mBEEF run on Ag₂InGaO₄ [R3̄m], 1:1 superlattice (remark: doubtful) finished: harmonic average of the effective mass of holes over crystal directions = 0.890 m₀
DFT-PBEsol run on BeZn₃S₃Se [R3m] finished: harmonic average of the effective mass of holes over crystal directions = 0.437 m₀, GH = 38.22 GPa, Young's modulus E in the Hill approximation = 98.73 GPa, elastic constant C11 = 137.7 GPa, elastic constant C12 = 52.84 GPa
TM run on Ba2LaBiO6 [R-3] (remark: doubtful) finished: harmonic average of the effective mass of holes over crystal directions = 1.543 m₀
r2SCAN-L run on Y2SeH4 [R-3m] finished: harmonic average of the effective mass of holes over crystal directions = 0.159 m₀
DFT-r2SCAN run on Li2BaSnO4 [I-42m] (remark: doubtful) finished: harmonic average of the effective mass of holes over crystal directions = 1.568 m₀
DFT-PBEsol run on AlScO₃ [P2₁/m] (remark: doubtful: two programs disagree under PBEsol) finished: harmonic average of the effective mass of holes over crystal directions = 1.780 m₀
r2SCAN+D3(BJ)-ATM run on Ga₂SeSTe [Cc] (remark: doubtful) finished: harmonic average of the effective mass of holes over crystal directions = 0.552 m₀
DFT (LDA) run on CsCa₂InCl₆ [R3] finished: harmonic average of the effective mass of holes over crystal directions = 3.296 m₀
r2SCAN+SOC run on BaSrCdBr6 [Imm2] (remark: doubtful) finished: harmonic average of the effective mass of holes over crystal directions = 1.238 m₀
rev-vdW-DF2 run on Ag₂MgHgF₆ [R3̄] (remark: doubtful) finished: harmonic average of the effective mass of holes over crystal directions = 8.989 m₀
DFT-r2SCAN run on Zn₃STe₂ [P6₃mc] finished: harmonic average of the effective mass of holes over crystal directions = 0.292 m₀
MVS run on Ba2CaMgZn2Se6 [C2/m] finished: harmonic average of the effective mass of holes over crystal directions = 0.604 m₀